First-principles data

Lu- and Nb-codoped o-HfO<sub>2</sub> (Pca2₁), Lu at 3.12% and Nb at 3.12% of the cation sublattice, zero external stress, random alloy modelled by one Hf<sub>30</sub>LuNbO<sub>64</sub> SQS | hybrid DFT (HSE06) (remark: not checked against measurements) | cell length a: 5.249 Å | cell parameter b: 5.036 Å | cell length c: 5.065 Å